DFT results

| Compound | Space group | Theory | Enthalpy of formation [eV per atom] |
|---|---|---|---|
| tetragonal Ge3 Mo4 Zr1 | I4/mcm | r2SCAN | -0.1 |
| hexagonal Pb2 Pd3 Sb1 | P6_3/mmc | r2SCAN | -0.3 |